DFT results

When a Ga atom (bonded to 4 O; 3.74 Å from the defect) at an O vacancy holding two H (charge +2; as one H on metal and a hydroxyl; the missing O was bonded to 1 In, 1 Ga and 1 Zn; nearest metals Ga at 1.8 Å, In at 2.1 Å, Zn at 2.6 Å, Ga at 3.1 Å and Zn at 3.8 Å) in low-density a-InGaZnO4 (ρ = 4.75 g/cm³) is calculated with r2SCAN (remark: such values missed their lab check; a learned potential made the glass), the ⁷¹Ga quadrupolar coupling constant C_Q is -22.2 MHz and the EFG tensor asymmetry is 0.87.